{"compound": "α-cristobalite SiO2(101) surface with 4.9 single silanol groups per nm²", "system": "band of the O-H stretch of weakly hydrogen-bonded OH bonded to Si (one mode per cell) at the reacting site before the step O-H* + Hf(NEtMe)4 → O-Hf(NEtMe)3* + HNEtMe, slab model with a cell area of 1.6 nm²", "method": "rev-vdW-DF2", "remark": "such values missed their lab check in r2SCAN+rVV10", "harmonic wavenumber [cm^-1]": 3540}
{"compound": "dimerized Si(100) slab (2×1 reconstruction, one terminal H per dimer atom)", "system": "band of the Si-H stretch of SiH bonded to Ru and three Si (one mode per cell) at the reacting site after the step Si-H* + RuCp2 → Si-Ru(C5H5)* + CpH, slab model with a cell area of 1.2 nm²", "method": "r²SCAN+rVV10", "remark": "the product may have lower forms", "harmonic wavenumber [cm^-1]": 2022, "Morse-corrected vibrational frequency [cm^-1]": 1935, "harmonic wavenumber with deuterium substituted for hydrogen [cm^-1]": 1453}